First-principles data

Within DFT-PBEsol, Cu2In4SbPS4 in C222 is found to have a V/N of 23.6 Å³/atom.
BaHOCl in P63mc was studied in DFT-r2SCAN, where its V/N equals 22.0 Å³/atom.
Pt4S5Te3 in P3m1 was studied in DFT (LDA), where its V/N equals 20.6 Å³/atom.
GaAl3N3P in Amm2 (at 3 GPa) was studied in DFT-r2SCAN, where its V/N equals 12.5 Å³/atom.